{"formula": "CSi3", "sg": "#156", "case": "(11-20) facet, film thickness 6.8 Å", "xc": "PW91", "calculated band gap [eV]": 0.21}